First-principles data

r2SCAN run on monoclinic HfO2 in P21/c, No. 14, substitutional phosphorus on the oxygen site, O_3c site, defect charge +5, P relaxed to an interstitial-like position next to the vacated site finished: distance from P to O (the nearest O among the neighbors of P and of its starting site) = 1.57 Å, stretching force constant between P and O (the nearest O among the neighbors of P and of its starting site) = 28.6 eV/Å², distance from P to O (the 2nd nearest O among the neighbors of P and of its starting site) = 1.58 Å, stretching force constant between P and O (the 2nd nearest O among the neighbors of P and of its starting site) = 26.9 eV/Å², distance from P to O (the 3rd nearest O among the neighbors of P and of its starting site) = 1.62 Å, stretching force constant between P and O (the 3rd nearest O among the neighbors of P and of its starting site) = 20.7 eV/Å²
B2GP-PLYP-D3(BJ)//ωB97X-D3(BJ) run on e + TiCl(NH2)2 → NH2 + TiCl(NH2)+ + 2e (dissociative ionization, gas phase) (remark: not checked against measurements) finished: thermochemical threshold energy at 0 K = 11.18 eV